Relaxed structures from a DFT study of SiH4 adsorbed on Si-terminated NbSi2(10-12) precovered with 7.8 CH3 per nm²

They can include metastable forms and reference structures, such as a clean host or a free molecule. Learned potentials proposed many of the starting structures, and made any amorphous part.

A slab (C12H40Nb27Si61), relaxed in rev-vdW-DF2 with the first 45 atoms held:
140
Lattice="14.3393 0 0 -4.658 10.7008 0 0 0 27.5" pbc="T T F"
Si 10.837 1.617 6
Si 6.56 2.243 6.037
Si -0.275 5.184 6
Si 9.787 5.81 6.037
Si 2.952 8.751 6
Si -1.325 9.377 6.037
Si 13.782 0.504 6.487
Si 2.67 4.071 6.487
Si 5.897 7.638 6.487
Nb 8.364 0.541 6.881
Si 4.105 1.081 6.863
Nb 11.592 4.108 6.881
Si 7.332 4.648 6.863
Nb 0.479 7.674 6.881
Si 10.559 8.215 6.863
Nb 0.284 2.986 7.313
Nb 3.511 6.553 7.313
Nb 6.738 10.12 7.313
Nb 1.702 0.082 7.744
Nb 4.929 3.648 7.744
Nb 8.156 7.215 7.744
Si 9.119 3.031 7.763
Si -1.993 6.598 7.763
Si 1.234 10.165 7.763
Si 12.238 1.901 8.138
Si 1.126 5.468 8.138
Si 4.353 9.035 8.138
Si 6.803 2.023 8.588
Si 2.526 2.649 8.626
Si 10.03 5.59 8.588
Si 5.753 6.216 8.626
Si -1.082 9.157 8.588
Si 8.981 9.783 8.626
Si 9.748 0.911 9.076
Si -1.364 4.478 9.076
Si 1.863 8.045 9.076
Nb 4.331 0.947 9.47
Si 0.071 1.487 9.451
Nb 7.558 4.514 9.47
Si 3.298 5.054 9.451
Nb 10.785 8.081 9.47
Si 6.525 8.621 9.451
Nb 10.589 3.393 9.901
Nb -0.523 6.96 9.901
Nb 2.704 10.526 9.901
Nb 12.006 0.486 10.294
Si 5.081 3.459 10.35
Nb 0.908 4.072 10.27
Si 8.313 7.019 10.32
Nb 4.131 7.613 10.327
Si -2.796 10.566 10.333
Si 8.206 2.303 10.697
Si 11.441 5.865 10.683
Si 0.337 9.407 10.677
Si 1.73 6.648 11.181
Si 4.955 10.224 11.154
Si 2.72 2.428 11.275
Si 12.842 3.041 11.262
Si 5.953 5.994 11.334
Si 9.205 9.571 11.254
Si 5.709 1.332 11.685
Si 8.915 4.928 11.739
Si -2.175 8.479 11.794
Nb 0.29 1.315 12.023
Nb 3.494 4.961 12.022
Nb 6.78 8.562 11.957
Si 10.457 1.901 12.122
Si -0.728 5.457 12.11
Si 2.548 8.993 12.145
Nb 3.404 0.167 12.372
Nb 9.828 7.325 12.386
Nb 6.555 3.702 12.495
Si 1.075 3.7 12.799
Nb 11.195 4.463 12.809
Nb 0.136 7.985 12.794
Si 12.098 0.337 12.941
Nb 7.977 0.887 12.879
Si 4.514 7.734 12.913
Si 4.097 2.72 13.3
Si 7.455 6.366 13.307
Si -3.587 9.926 13.407
Si 8.987 3.208 13.479
Si 1.112 10.256 13.564
Si -2.17 6.747 13.683
Si 1.188 5.762 13.787
Si 5.294 10.003 13.779
H 3.909 5.401 14.107
H 11.671 2.888 14.296
H -1.233 4.058 14.323
C 4.09 6.502 14.309
Si -0.667 1.601 14.376
H 6.279 3.754 14.398
H 9.449 7.727 14.388
H 3.403 0.206 14.529
C 9.687 8.819 14.596
H 8.046 0.873 14.747
C -2.187 10.317 14.736
Si 6.844 2.197 14.809
C 12.642 3.159 14.772
H 8.692 9.26 14.75
H 10.481 4.811 14.92
H 3.234 6.877 14.885
H 4.958 6.46 14.979
H 0.334 8.284 15.049
C 3.442 2.789 15.125
H 2.347 2.895 15.103
C 9.672 4.038 15.059
C 7.282 6.42 15.242
C 0.926 9.24 15.186
H -1.844 9.415 15.251
H 1.929 0.267 15.436
H 5.641 1.558 15.436
H 8.862 4.593 15.54
H 6.723 7.32 15.529
H 3.875 3.674 15.619
C -2.144 6.8 15.622
H 10.219 8.741 15.556
H 1.909 8.943 15.58
H 3.692 1.911 15.732
C 1.211 5.526 15.703
H 6.796 5.536 15.675
H 8.281 6.52 15.694
C 5.544 9.815 15.672
H 10.06 3.283 15.756
H 12.444 3.362 15.835
H 6.519 9.376 15.932
H 7.528 2.755 16.029
H 0.402 4.838 15.993
H 2.159 5.078 16.031
H -1.604 5.901 15.957
H 11.175 6.742 16.033
H 0.364 9.795 15.953
H 10.132 0.114 16.128
H -1.639 7.666 16.073
H 4.745 9.194 16.111
C 13.9 0.973 16.165
H 1.067 6.476 16.24
H -4.638 10.692 16.305
H 12.915 0.97 16.66
H 0.182 1.721 16.69

A slab (C12H40Nb27Si61), relaxed in rev-vdW-DF2 with the first 45 atoms held:
140
Lattice="14.3393 0 0 -4.658 10.7008 0 0 0 27.5" pbc="T T F"
Si 10.837 1.617 6
Si 6.56 2.243 6.037
Si -0.275 5.184 6
Si 9.787 5.81 6.037
Si 2.952 8.751 6
Si -1.325 9.377 6.037
Si 13.782 0.504 6.487
Si 2.67 4.071 6.487
Si 5.897 7.638 6.487
Nb 8.364 0.541 6.881
Si 4.105 1.081 6.863
Nb 11.592 4.108 6.881
Si 7.332 4.648 6.863
Nb 0.479 7.674 6.881
Si 10.559 8.215 6.863
Nb 0.284 2.986 7.313
Nb 3.511 6.553 7.313
Nb 6.738 10.12 7.313
Nb 1.702 0.082 7.744
Nb 4.929 3.648 7.744
Nb 8.156 7.215 7.744
Si 9.119 3.031 7.763
Si -1.993 6.598 7.763
Si 1.234 10.165 7.763
Si 12.238 1.901 8.138
Si 1.126 5.468 8.138
Si 4.353 9.035 8.138
Si 6.803 2.023 8.588
Si 2.526 2.649 8.626
Si 10.03 5.59 8.588
Si 5.753 6.216 8.626
Si -1.082 9.157 8.588
Si 8.981 9.783 8.626
Si 9.748 0.911 9.076
Si -1.364 4.478 9.076
Si 1.863 8.045 9.076
Nb 4.331 0.947 9.47
Si 0.071 1.487 9.451
Nb 7.558 4.514 9.47
Si 3.298 5.054 9.451
Nb 10.785 8.081 9.47
Si 6.525 8.621 9.451
Nb 10.589 3.393 9.901
Nb -0.523 6.96 9.901
Nb 2.704 10.526 9.901
Nb 12.009 0.487 10.293
Si 5.057 3.434 10.335
Si 8.321 6.999 10.317
Nb 4.133 7.644 10.283
Si -2.773 10.597 10.344
Nb 0.913 4.066 10.405
Si 8.194 2.292 10.687
Si 11.423 5.864 10.676
Si 0.328 9.419 10.715
Si 1.747 6.672 11.099
Si 4.952 10.211 11.133
Si 5.966 6.012 11.219
Si 9.161 9.541 11.245
Si 12.836 3.053 11.279
Si 2.666 2.462 11.48
Si 5.626 1.361 11.843
Si 8.917 4.895 11.788
Si -2.161 8.467 11.775
Nb 0.233 1.299 11.987
Nb 3.571 5.026 11.954
Si -0.768 5.438 12.043
Nb 6.734 8.533 11.974
Si 10.381 1.896 12.134
Si 2.546 8.998 12.12
Nb 6.579 3.79 12.38
Nb 9.821 7.31 12.412
Nb 3.313 0.153 12.546
Nb 7.954 0.804 12.773
Nb 11.168 4.439 12.806
Si 4.451 7.583 12.847
Nb 0.177 7.881 12.837
Si 12.051 0.321 12.929
Si 1.293 4.987 13.232
Si 7.424 6.336 13.173
Si -3.735 9.832 13.179
Si 4.238 2.901 13.353
Si -2.184 6.706 13.532
Si 1.034 10.255 13.547
Si 8.87 3.076 13.603
Si 5.247 9.972 13.766
Si 2.455 7.001 13.965
H -1.507 4.028 14.234
Si 13.573 1.64 14.339
H 11.414 2.846 14.447
H 9.568 7.731 14.5
H 6.389 4.321 14.558
C 9.846 8.828 14.637
C 6.681 5.407 14.679
C 12.433 3.134 14.769
C 3.013 0.15 14.876
H 7.636 0.815 14.886
H 1.047 3.167 14.924
H -0.266 7.982 14.928
H 8.895 9.291 14.934
C 1.018 4.266 14.992
H 5.754 5.915 14.983
C 6.662 0.236 15.05
H 2.22 0.876 15.116
C -1.193 7.324 15.054
C 4.131 3.027 15.267
H -1.957 9.886 15.297
H 3.907 0.45 15.439
C 9.218 3.495 15.457
H 4.17 4.099 15.51
H 0.086 4.574 15.48
H 7.397 5.409 15.512
H -3.809 8.803 15.498
H 6.045 0.929 15.636
H 9.706 4.467 15.642
H 1.859 4.58 15.622
H -0.849 6.461 15.641
C 5.574 9.665 15.634
H 3.217 2.602 15.695
H -1.829 7.955 15.69
H 2.306 10.095 15.69
H 4.992 2.547 15.755
H 12.381 3.411 15.833
H 6.307 8.858 15.791
H 9.853 2.703 15.88
C 2.769 6.995 15.853
H 8.261 3.481 16
C 13.84 0.952 16.107
H 5.975 10.593 16.075
H 0.296 0.204 16.197
H 3.544 6.272 16.152
H 3.112 7.994 16.16
H 4.651 9.412 16.176
H 1.845 6.77 16.407
H 12.912 0.539 16.534
H -0.211 1.816 16.73
H 0.285 9.243 17.316
H -2.023 9.571 18.024
H 4.215 0.73 18.111
Si -0.606 9.959 18.274
H -0.232 9.571 19.665

A slab (C12H40Nb27Si61), relaxed in rev-vdW-DF2 with the first 45 atoms held:
140
Lattice="14.3393 0 0 -4.658 10.7008 0 0 0 27.5" pbc="T T F"
Si 10.837 1.617 6
Si 6.56 2.243 6.037
Si -0.275 5.184 6
Si 9.787 5.81 6.037
Si 2.952 8.751 6
Si -1.325 9.377 6.037
Si 13.782 0.504 6.487
Si 2.67 4.071 6.487
Si 5.897 7.638 6.487
Nb 8.364 0.541 6.881
Si 4.105 1.081 6.863
Nb 11.592 4.108 6.881
Si 7.332 4.648 6.863
Nb 0.479 7.674 6.881
Si 10.559 8.215 6.863
Nb 0.284 2.986 7.313
Nb 3.511 6.553 7.313
Nb 6.738 10.12 7.313
Nb 1.702 0.082 7.744
Nb 4.929 3.648 7.744
Nb 8.156 7.215 7.744
Si 9.119 3.031 7.763
Si -1.993 6.598 7.763
Si 1.234 10.165 7.763
Si 12.238 1.901 8.138
Si 1.126 5.468 8.138
Si 4.353 9.035 8.138
Si 6.803 2.023 8.588
Si 2.526 2.649 8.626
Si 10.03 5.59 8.588
Si 5.753 6.216 8.626
Si -1.082 9.157 8.588
Si 8.981 9.783 8.626
Si 9.748 0.911 9.076
Si -1.364 4.478 9.076
Si 1.863 8.045 9.076
Nb 4.331 0.947 9.47
Si 0.071 1.487 9.451
Nb 7.558 4.514 9.47
Si 3.298 5.054 9.451
Nb 10.785 8.081 9.47
Si 6.525 8.621 9.451
Nb 10.589 3.393 9.901
Nb -0.523 6.96 9.901
Nb 2.704 10.526 9.901
Nb 12.01 0.476 10.339
Nb 0.883 4.059 10.263
Si 8.313 6.984 10.319
Nb 4.108 7.63 10.317
Si -2.8 10.572 10.315
Si 5.111 3.438 10.35
Si 8.201 2.285 10.699
Si 11.442 5.857 10.697
Si 0.273 9.434 10.688
Si 12.849 3.077 11.135
Si 5.963 5.988 11.101
Si 1.77 6.64 11.178
Si 4.979 10.224 11.203
Si 2.751 2.466 11.253
Si 9.156 9.557 11.315
Si 8.931 4.864 11.737
Si 5.668 1.387 11.829
Si -2.202 8.48 11.77
Nb 0.336 1.411 11.946
Nb 3.533 4.926 12.03
Nb 6.734 8.433 12.015
Si 10.392 1.845 12.112
Si -0.683 5.42 12.149
Si 2.372 9.011 12.076
Nb 3.336 0.215 12.385
Nb 9.795 7.296 12.4
Nb 6.552 3.835 12.512
Nb 7.951 0.8 12.791
Si 1.116 3.859 12.834
Nb 11.239 4.356 12.799
Nb 0.06 7.925 12.78
Si 12.412 0.706 12.935
Si 4.435 8.871 13.147
Si 7.555 6.232 13.301
Si -3.665 9.893 13.282
Si 4.221 2.794 13.441
Si -2.223 6.698 13.541
Si 8.914 3.1 13.562
Si 5.095 6.386 13.63
Si 0.961 10.243 13.649
Si 1.761 6.101 13.732
Si -1.032 2.943 13.781
H 7.003 9.111 14.089
C 7.309 10.171 14.321
H 2.885 0.628 14.415
C 3.123 1.717 14.621
H 9.556 7.335 14.606
H 2.132 2.175 14.748
H 6.472 3.791 14.784
C 8.6 6.775 14.84
H 8.607 0.107 14.861
C 5.583 3.124 14.867
H -0.292 7.953 14.898
C 4.132 9.69 14.864
H 6.475 10.594 14.894
H 10.849 4.346 14.951
H 8.173 10.063 14.988
C 9.979 3.619 15.079
C -1.27 7.389 15.056
C -3.787 9.893 15.22
H 5.939 2.191 15.314
H 3.246 9.222 15.309
H 8.005 7.495 15.42
H 0.441 0.15 15.548
H 10.417 2.713 15.521
H 8.925 5.961 15.497
H 3.644 1.664 15.587
H 4.926 3.652 15.579
C 1.822 5.724 15.625
C 5.161 6.606 15.554
H -1.887 8.085 15.637
H 4.976 9.565 15.554
H -2.771 9.845 15.641
C 1.04 10.367 15.588
C -0.801 2.701 15.679
H -0.985 6.538 15.69
H 9.97 9.073 15.662
H 9.35 4.111 15.834
H 5.893 7.372 15.846
H 0.212 2.361 15.943
H 2.637 5.024 15.861
H 0.874 5.256 15.934
H 4.179 6.907 15.945
H 6.431 0.372 16.006
H 5.445 5.662 16.045
H 1.28 9.364 15.973
H 0.045 10.628 15.975
H 12.817 1.967 16.074
H -0.987 3.658 16.195
H 1.952 6.642 16.221
H 2.256 3.23 17.733
H 2.061 0.813 17.942
H 4.239 1.878 18.128
Si 2.784 2.023 18.427
H 2.593 2.164 19.897

A slab (C12H40Nb27Si61), relaxed in rev-vdW-DF2 with the first 45 atoms held:
140
Lattice="14.3393 0 0 -4.658 10.7008 0 0 0 27.5" pbc="T T F"
Si 10.837 1.617 6
Si 6.56 2.243 6.037
Si -0.275 5.184 6
Si 9.787 5.81 6.037
Si 2.952 8.751 6
Si -1.325 9.377 6.037
Si 13.782 0.504 6.487
Si 2.67 4.071 6.487
Si 5.897 7.638 6.487
Nb 8.364 0.541 6.881
Si 4.105 1.081 6.863
Nb 11.592 4.108 6.881
Si 7.332 4.648 6.863
Nb 0.479 7.674 6.881
Si 10.559 8.215 6.863
Nb 0.284 2.986 7.313
Nb 3.511 6.553 7.313
Nb 6.738 10.12 7.313
Nb 1.702 0.082 7.744
Nb 4.929 3.648 7.744
Nb 8.156 7.215 7.744
Si 9.119 3.031 7.763
Si -1.993 6.598 7.763
Si 1.234 10.165 7.763
Si 12.238 1.901 8.138
Si 1.126 5.468 8.138
Si 4.353 9.035 8.138
Si 6.803 2.023 8.588
Si 2.526 2.649 8.626
Si 10.03 5.59 8.588
Si 5.753 6.216 8.626
Si -1.082 9.157 8.588
Si 8.981 9.783 8.626
Si 9.748 0.911 9.076
Si -1.364 4.478 9.076
Si 1.863 8.045 9.076
Nb 4.331 0.947 9.47
Si 0.071 1.487 9.451
Nb 7.558 4.514 9.47
Si 3.298 5.054 9.451
Nb 10.785 8.081 9.47
Si 6.525 8.621 9.451
Nb 10.589 3.393 9.901
Nb -0.523 6.96 9.901
Nb 2.704 10.526 9.901
Nb 12.008 0.489 10.295
Si 5.068 3.45 10.323
Nb 0.91 4.065 10.285
Si 8.328 7.022 10.319
Nb 4.126 7.619 10.316
Si -2.793 10.568 10.333
Si 8.216 2.298 10.686
Si 11.452 5.867 10.679
Si 0.329 9.417 10.679
Si 1.733 6.639 11.188
Si 4.956 10.239 11.156
Si 2.731 2.431 11.291
Si 12.832 3.03 11.268
Si 5.947 6.015 11.286
Si 9.21 9.577 11.252
Si 5.699 1.366 11.724
Si 8.936 4.934 11.787
Si -2.166 8.492 11.795
Nb 0.291 1.323 12.024
Nb 3.514 4.954 12.025
Nb 6.781 8.574 11.955
Si 10.399 1.919 12.144
Si -0.709 5.441 12.125
Si 2.513 8.981 12.092
Nb 6.598 3.763 12.34
Nb 3.401 0.181 12.375
Nb 9.846 7.332 12.388
Nb 7.97 0.85 12.785
Si 1.121 3.672 12.843
Nb 11.2 4.467 12.785
Nb 0.146 8 12.815
Si 12.053 0.359 12.95
Si 4.502 7.768 12.896
Si 7.477 6.371 13.208
Si 4.278 2.733 13.267
Si -3.595 9.943 13.419
Si 8.918 3.126 13.6
Si 1.145 10.274 13.61
Si -2.18 6.738 13.652
Si 1.211 5.757 13.78
Si 5.28 9.989 13.816
H 3.965 5.44 14.12
H -1.409 4.119 14.234
C 4.092 6.552 14.307
Si 13.552 1.674 14.354
H 9.441 7.72 14.407
H 3.361 0.292 14.541
H 11.478 3.016 14.575
C 9.695 8.811 14.613
C 12.54 3.244 14.802
H 8.704 9.261 14.77
C -2.213 10.382 14.758
H 3.21 6.899 14.859
H 4.947 6.575 14.997
H 0.244 8.18 14.987
C 7.254 5.897 15.066
C 0.876 9.117 15.146
C 4.175 2.619 15.189
H 6.594 5.037 15.272
H -1.848 9.506 15.304
H 1.876 0.334 15.435
H 3.141 2.434 15.522
C 9.199 3.239 15.515
H 8.247 5.661 15.472
H 4.822 1.812 15.571
H 4.511 3.569 15.635
C -2.148 6.752 15.591
H 6.87 6.768 15.618
H 10.234 8.735 15.568
H 1.831 8.776 15.571
C 1.311 5.447 15.685
C 5.579 9.652 15.69
H 9.741 2.327 15.811
H 12.578 3.531 15.865
H 9.776 4.11 15.863
H 2.222 4.874 15.917
H -1.385 6.036 15.927
H 6.498 9.073 15.87
H 0.311 9.672 15.911
H 8.224 3.235 16.022
H 0.448 4.836 15.993
H 11.217 6.428 15.99
H -1.899 7.724 16.039
C 13.819 1.038 16.136
H 4.724 9.107 16.121
H 5.664 10.61 16.228
H 14.248 0.039 16.251
H 1.311 6.373 16.28
H 0.143 1.758 16.647
H 12.852 1.061 16.664
H 8.056 0.692 18.093
Si 8.035 1.055 19.54
H 7.338 2.361 19.711
H 9.432 1.169 20.042
H 7.313 0.003 20.306

A slab (C12H36Nb27Si60), relaxed in rev-vdW-DF2 with the first 45 atoms held:
135
Lattice="14.3393 0 0 -4.658 10.7008 0 0 0 27.5" pbc="T T F"
Si 10.837 1.617 6
Si 6.56 2.243 6.037
Si -0.275 5.184 6
Si 9.787 5.81 6.037
Si 2.952 8.751 6
Si -1.325 9.377 6.037
Si 13.782 0.504 6.487
Si 2.67 4.071 6.487
Si 5.897 7.638 6.487
Nb 8.364 0.541 6.881
Si 4.105 1.081 6.863
Nb 11.592 4.108 6.881
Si 7.332 4.648 6.863
Nb 0.479 7.674 6.881
Si 10.559 8.215 6.863
Nb 0.284 2.986 7.313
Nb 3.511 6.553 7.313
Nb 6.738 10.12 7.313
Nb 1.702 0.082 7.744
Nb 4.929 3.648 7.744
Nb 8.156 7.215 7.744
Si 9.119 3.031 7.763
Si -1.993 6.598 7.763
Si 1.234 10.165 7.763
Si 12.238 1.901 8.138
Si 1.126 5.468 8.138
Si 4.353 9.035 8.138
Si 6.803 2.023 8.588
Si 2.526 2.649 8.626
Si 10.03 5.59 8.588
Si 5.753 6.216 8.626
Si -1.082 9.157 8.588
Si 8.981 9.783 8.626
Si 9.748 0.911 9.076
Si -1.364 4.478 9.076
Si 1.863 8.045 9.076
Nb 4.331 0.947 9.47
Si 0.071 1.487 9.451
Nb 7.558 4.514 9.47
Si 3.298 5.054 9.451
Nb 10.785 8.081 9.47
Si 6.525 8.621 9.451
Nb 10.589 3.393 9.901
Nb -0.523 6.96 9.901
Nb 2.704 10.526 9.901
Nb 12.009 0.49 10.293
Si 5.066 3.452 10.318
Nb 0.907 4.067 10.284
Si 8.326 7.031 10.319
Nb 4.124 7.623 10.319
Si -2.793 10.566 10.331
Si 8.221 2.299 10.687
Si 11.444 5.858 10.69
Si 0.33 9.416 10.678
Si 1.731 6.636 11.186
Si 4.955 10.242 11.164
Si 2.733 2.428 11.281
Si 12.829 3.034 11.271
Si 5.94 6.029 11.298
Si 9.208 9.58 11.255
Si 5.699 1.369 11.732
Si 8.941 4.926 11.752
Si -2.167 8.484 11.799
Nb 0.296 1.318 12.022
Nb 3.512 4.952 12.02
Nb 6.783 8.581 11.954
Si 10.411 1.922 12.148
Si -0.73 5.437 12.122
Si 2.517 8.986 12.093
Nb 6.584 3.776 12.334
Nb 3.402 0.179 12.369
Nb 9.838 7.334 12.383
Nb 7.974 0.851 12.791
Si 1.131 3.668 12.835
Nb 11.178 4.447 12.828
Nb 0.143 7.989 12.81
Si 12.073 0.348 12.942
Si 4.51 7.784 12.907
Si 7.465 6.378 13.232
Si 4.266 2.732 13.263
Si -3.583 9.939 13.412
Si 8.851 3.154 13.539
Si 1.147 10.269 13.604
Si -2.19 6.738 13.673
Si 1.19 5.746 13.784
Si 5.294 10.024 13.826
H 3.925 5.449 14.109
H 11.657 2.901 14.304
H -1.235 4.064 14.31
C 4.061 6.559 14.301
Si -0.691 1.601 14.369
H 9.445 7.729 14.393
H 3.386 0.267 14.533
C 9.697 8.818 14.603
C 12.634 3.172 14.767
H 3.167 6.916 14.829
H 8.706 9.268 14.76
C -2.199 10.374 14.75
H 4.892 6.562 15.017
H 0.266 8.174 14.987
C 9.6 3.888 15.149
H 10.358 4.709 15.057
C 7.234 6.201 15.147
C 0.884 9.119 15.144
C 4.165 2.617 15.184
H -1.851 9.492 15.295
H 1.904 0.337 15.428
H 3.13 2.439 15.518
H 6.71 5.293 15.483
H 6.696 7.083 15.521
H 4.807 1.806 15.564
H 4.512 3.564 15.628
H 8.228 6.219 15.616
C -2.136 6.807 15.611
H 10.234 8.736 15.559
H 1.844 8.789 15.567
H 10.055 3.074 15.729
H 8.783 4.322 15.734
C 1.286 5.439 15.688
C 5.607 9.732 15.705
H 12.449 3.383 15.831
H 2.185 4.847 15.921
H -1.522 5.958 15.946
H 6.584 9.27 15.915
H 0.316 9.67 15.909
H 0.409 4.852 16
H 11.194 6.672 16.031
H -1.698 7.714 16.049
H 4.814 9.095 16.131
H 10.221 0.003 16.223
C 13.869 0.977 16.161
H 1.309 6.368 16.279
H 9.675 10.698 16.306
H 12.88 0.967 16.648
H 0.141 1.73 16.689
